Simulation summary

HSE06 at r2SCAN's lattice run on wurtzite ZnO in P63mc, N on O's site next to interstitial Li, charge 0, Cs symmetry finished: mean separation of the defect's nitrogen atom from 4 neighbouring zinc atoms = 1.945 Å, mean separation of the defect's lithium atom from 2 neighbouring oxygen atoms = 1.903 Å
PBE0-D3(BJ)/SMD//B3LYP-D4 with 12 explicit outer waters run on dissociation of aqueous [Pd(C2O4)(H2O)2] into H⁺ and [Pd(C2O4)(OH)(H2O)]⁻, ligand, in any protonation state: oxalate (remark: the same calculation in ωB97M-V/SMD missed its lab check; the method's mean absolute error on like measurements is 2.2 log units) finished: acid ionization constant (pK_a) at 25 °C = 6.8
DD-PBE0 on HSE06 geometries run on 4H-SiC, complex of Sc incorporated on the Si sublattice and O at an interstitial site (Sc_{Si}–O_{i}), 4H polytype, charge 0, spin 1/2, on the quasi-cubic site of Si, about Cs symmetry finished: summed spin population Σρ(C) = 0.79 electrons, summed spin population Σρ(O) = 0.08 electrons, summed spin population Σρ(Sc) = 0.07 electrons, summed spin population Σρ(Si) = 0.06 electrons
HSE06 on r2SCAN geometries run on diamond (Fd-3m) with Si_C defects at a concentration of 2.8×10²¹ cm⁻³ (site fraction 1.56%), periodic array of neutral dopants, at the undoped r2SCAN lattice, no spin-orbit coupling (remark: not checked against measurements; other states lie between the host-like edges) finished: computed HOMO–LUMO gap of the doped supercell over the sampled k-points = 5.028 eV
r2SCAN+rVV10 run on Sc/V-codoped ZrO2 in the antipolar Pbca phase, 6.25 cation% Sc and 6.25 cation% V, stress-free, one quasi-random Zr28Sc2V2O64 cell finished: mean Sc charge state from Bader partitioning, positive for electron loss = 2.13 e, mean Zr charge state from Bader partitioning, positive for electron loss = 2.69 e, mean V charge state from Bader partitioning, positive for electron loss = 2.35 e, mean O charge state from Bader partitioning, positive for electron loss = -1.31 e
r²SCAN run on InGaZnO4 with an amorphous structure, O atom (neighbours In at 2.07 Å (which has 5 O), Zn at 2.08 Å (4 O), In at 2.12 Å (5 O); 2.0 Å from the defect) at an O vacancy with one H 3.5 Å away (charge -1; as H on metal; the missing O was bonded to 3 In and 1 Zn; the metals nearest to the vacant site are Zn at 1.5 Å, Zn at 1.7 Å, Zn at 1.8 Å, Zn at 2.4 Å and Zn at 3.2 Å) (remark: not checked against measurements; a learned potential made the glass; metals trap two of the electrons, and in HSE06 such forms are almost never as stable as charge +1; includes a lasting rearrangement of the glass; without the cell's charged background, about 0.2 eV higher per unit of positive charge; with the core hole its sign may differ) finished: initial-state contribution to the O 1s binding energy shift from the average over O atoms in the defect-free film = -0.64 eV, initial-state O 1s core-level shift (CLS) from the same atom's binding energy in the pristine structure = -0.48 eV
one-shot HSE06 on r2SCAN+rVV10 orbitals and geometries run on a free-standing (101) film of 8 cation layers cut from polar orthorhombic (Pca21) ZrO2, polar axis c, with 1 HF taken up on each face per 37 Å² cell (remark: not checked against measurements; it may have no barrier to the lower form; sensitive to the arrangement of H; only metastable; the k-mesh can miss a band edge) finished: electron affinity (EA) based on the bulk conduction band edge, on the face with positive polarisation charge = 1.88 eV, electron affinity (EA) based on the bulk conduction band edge, on the face with negative polarisation charge = 3.83 eV
HSE06 ΔSCF on r2SCAN+rVV10 geometries run on hydroxylated rutile SnO2(110), with 4.7 terminal OH and 4.7 bridging OH per nm², In atom (in CH3In; bonded to C, and to 4 O of the surface) of the adsorbed product of the step O-H* + O-InMe2* → (O)2InMe* + CH4 (earlier: InMe3 binds at O-H and loses Me as CH4), coverage 0.78 per nm² (remark: its lab check passed, but had no case like this; its calibration, in a metal, may not carry over; the product may have lower forms) finished: In 3d5/2 binding energy (referenced to the vacuum level of the adsorbate-free surface, calibrated to one measured line) = 450.39 eV
GGA-PBEsol run on anatase TiO2 co-doped with 1 La and 1 Sb on Ti sites per 16 formula units, lowest arrangement found, stress-free, space group P1, the ideal anatase cell's axes a ≤ b, single domain at 0 K and fixed strain (remark: the same calculation in r2SCAN+rVV10 missed its lab check; functionals give different space groups; the cell is polar, so this may be a frozen ferroelectric's response) finished: mean zero-frequency dielectric permittivity ε(0) = 42.3, static dielectric constant along a = 41.1, static dielectric constant along b = 60.4, static dielectric constant along c = 25.4
TASK run on an As dangling bond (backed by two Ga and one As) with added F near the interface of Al2O3 on As-terminated GaAs(001), 1.2 Å into the GaAs from interface 2, the lower As-terminated (001) face of GaAs against Al2O3 (remark: one site in one model; a lower structure may be missing; the passivant doesn't stay bonded at the defect; the defect moves or rebonds away from this site; its depth differs with its charge; the same calculation in HSE06 missed its lab check) finished: (0/-2) charge transition level above the VBM of GaAs = 0.15 eV
DD-r2SCAN run on α-quartz GeO2, S incorporated on the O sublattice (S_{O}), net spin 0 μB at charge +2 and 1 μB at charge +1, in a metastable form at charge +2 (remark: the same atoms are lower as another defect; a lower electronic state was found; such values missed their lab check) finished: reorganisation energy λ for q = +2, starting at the q = +1 equilibrium geometry = 2.90 eV, reorganisation energy λ for q = +1, starting at the q = +2 equilibrium geometry = 3.51 eV
B2GP-PLYP-D3(BJ)//ωB97X-D3(BJ) run on gaseous RhCp(CO)(NCMe), name: (acetonitrile)(carbonyl)(cyclopentadienyl)rhodium (remark: not checked against measurements; spin-contaminated) finished: vertical detachment energy of the rearranged negative ion = 2.36 eV
HSE06 ΔSCF on r2SCAN+rVV10 geometries run on a-Ta2O5 with OH coverage of 4.7 nm⁻², C atom (in C12H29N3Ta; bonded to N and 3 C) of the adsorbed product of the step O-H* + Ta(NtBu)(NEt2)3 → O-Ta(NtBu)(NEt2)2* + HNEt2, coverage 0.79 per nm² (remark: not checked against measurements; one small patch, and a learned potential made the glass; the surface is metastable, as it has a lower form; the product may have lower forms) finished: core-level C 1s binding-energy shift (relative to C bonded to N and 3 C in gaseous Ta(NtBu)(NEt2)3) = -0.95 eV
PBEsol + Kubo-Greenwood run on TiSi2 in Fddd, chromium atoms randomly occupying titanium lattice sites, 2.9 per 100 lattice sites, or 9% of the Ti sites, atoms at rest, averaged over directions (remark: the extrapolation to zero broadening is over 20% unsure) finished: electrical resistivity in the T → 0 limit = 28.3 uOhm cm, specific residual resistivity of the defects ρ0/c = 9.9 μΩ cm per % of sites
r²SCAN run on Nb4N3 in I4/mmm, B_{i} diffusion, on the way B takes a site of N and pushes that atom out, at the highest saddle for diffusion in three dimensions, B next to 6 Nb, host N displaced off the lattice sites finished: closest B-Nb contact = 2.00 Å, offset of the boron atom from the closest occupied niobium site (perfect-crystal position) = 1.45 Å, distance from B to the nearest N vacancy = 1.6 Å, jump length λ of the boron atom = 3.11 Å
optB88-vdW on rev-vdW-DF2 geometries run on bare Al(111), ordered monolayer of the phosphonic acid C4H11O3P (R-PO(OH)2 → RPO3* + H2, R = butyl), 3.63 molecules per nm², 1 per cell (remark: not checked against measurements; noisy by about 0.05 eV) finished: work function of the bare surface = 4.22 eV
PW6B95-D3(BJ)//ωB97X-D3(BJ) run on gas-phase addition MoO2(acac)2 + BH3 → MoH(O)(BH2O)(acac)2, acac: acetylacetonate (remark: not checked against measurements) finished: enthalpy change at 298 K from the separated reactants to the singlet activated complex of step 2 of 2 = -45.4 kJ mol⁻¹
LAK on r2SCAN geometries run on a-In-Ga-O (cation ratio In:Ga = 1:5), O vacancy with one H 3.3 Å away (charge 0; as H on metal; the missing O was bonded to 3 Ga; the metals nearest to the vacant site are Ga at 1.4 Å, Ga at 1.8 Å, Ga at 2.2 Å, Ga at 3.2 Å and Ga at 3.6 Å) (remark: not checked against measurements; a learned potential made the glass; this form is never the stable one in HSE06) finished: In, Ga and H hyperfine-induced ESR width (SD of the full spectrum about its centre) = 74.6 mT, second-moment width √M2 of the full In, Ga and H ESR hyperfine envelope omitting the nucleus with the largest share of M2 = 18.2 mT, participation ratio P of the spin distribution (~180-atom cell, whole cell = 1) = 0.042
r²SCAN run on amorphous In-Ga-Zn oxide (In:Ga:Zn = 1:3:2), O atom (bonded to 1 In, 1 Ga and 2 Zn; 3.59 Å from the defect) at interstitial H (charge -1; as a hydroxyl; nearest metals Zn at 2.4 Å, Ga at 2.4 Å, In at 2.7 Å, Zn at 2.8 Å and Zn at 2.8 Å) (remark: not checked against measurements; a learned potential made the glass; metals trap two of the electrons, and in HSE06 such forms are almost never as stable as charge +1; without the cell's charged background, about 0.2 eV higher per unit of positive charge; with the core hole its sign may differ) finished: initial-state contribution to the O 1s binding energy shift from the average over O atoms in the defect-free film = -0.09 eV, initial-state O 1s core-level shift (CLS) from the same atom's binding energy in the pristine structure = -0.09 eV
HSE run on hexagonal GaN, complex of Mg incorporated on the Ga sublattice and Zn incorporated on the Ga sublattice (Mg_{Ga}–Zn_{Ga}), charge 0, spin 1, about Cs symmetry, nucleus: Zn with 4 N at 1.97 to 2.08 Å, part of the defect, 2.08 Å from the atom with the most spin (remark: probably depends on the cell's size; the isotropic part lacks core polarization) finished: ⁶⁷Zn principal hyperfine coupling constant (smallest in magnitude) = -28.3 MHz, ⁶⁷Zn HFC tensor eigenvalue of intermediate magnitude = -34.4 MHz, ⁶⁷Zn A-tensor principal value (largest by magnitude) = -37.9 MHz
r²SCAN run on amorphous In-Ga-Zn oxide (In:Ga:Zn = 2:1:3), In atom (bonded to 7 O; to 6 O without the defect; 3.88 Å from the defect) at an O vacancy (charge +2; the missing O was bonded to 3 In and 1 Zn; nearest metals In at 2.1 Å, In at 2.4 Å, In at 2.7 Å, Zn at 2.8 Å and Zn at 3.4 Å) (remark: not checked against measurements; a learned potential made the glass; includes a lasting rearrangement of the glass; without the cell's charged background, about 0.2 eV higher per unit of positive charge; with the core hole its sign may differ) finished: initial-state contribution to the In 1s binding energy shift from the average over In atoms in the defect-free film = -0.11 eV, initial-state In 1s core-level shift (CLS) from the same atom's binding energy in the pristine structure = 0.12 eV
LAK ΔSCF on r2SCAN geometries run on amorphous In-Ga-Zn oxide (In:Ga:Zn = 1:2:1), O atom (neighbours Ga at 1.82 Å (which has 4 O), Ga at 1.87 Å (4 O), In at 2.27 Å (6 O); 2.66 Å from the defect) at an O vacancy (charge +2; the missing O was bonded to 2 Ga and 1 Zn; nearest metals Ga at 2.5 Å, Zn at 2.7 Å, Ga at 2.7 Å, Ga at 2.9 Å and Ga at 3.1 Å) (remark: not checked against measurements; a learned potential made the glass; without the cell's charged background, about 0.2 eV higher per unit of positive charge) finished: O 1s XPS binding energy shift vs. the mean over O atoms in the defect-free film = 0.58 eV
DD-PBE0 on r2SCAN geometries run on amorphous MgAl2O4 with one added Ir atom, mean over cells' lowest sites (remark: not checked against measurements; a learned potential made the glass) finished: (3+/2+) level relative to the valence band maximum = 2.92 eV, (2+/+) level relative to the valence band maximum = 3.10 eV, (+/−) level relative to the valence band maximum = 4.72 eV
transition-state theory on r2SCAN+rVV10 run on H-free a-SiO_xC_y with 9 at.% C (cell composition Si42C10O64), reaction Si-O + HBr → Si-Br + H-O of one molecule with one Si-O bond, at one 1.68 Å bond picked for a low transition state, with the attacked Si bonded to 3 O and 1 C, and the leaving O to 2 Si at an angle of 125° to the bond (remark: not checked against measurements; the glass is a bond-switching model; no tunnelling or back reaction) finished: lg A at 25 °C (prefactor A in s⁻¹, incl. ZPVE contribution) = 11.4, base-10 logarithm of the unimolecular rate constant in s⁻¹ for reaction of the pre-reactive complex at 400 °C = 6.8, base-10 logarithm of the per-bond reaction rate in s⁻¹ under equilibrium with the gas phase (p = 1 bar, T = 400 °C) = 3.8, lg A at 400 °C (prefactor A in s⁻¹, incl. ZPVE contribution) = 11.4, base-10 logarithm of the unimolecular rate constant in s⁻¹ for reaction of the pre-reactive complex at 900 °C = 8.7, base-10 logarithm of the per-bond reaction rate in s⁻¹ under equilibrium with the gas phase (p = 1 bar, T = 900 °C) = 4.4